Calculated properties

[HSE] monoclinic KCeBr3 [C2/m]: size of the largest magnetic moment inside any cerium atomic sphere = 1.35 Bohr magnetons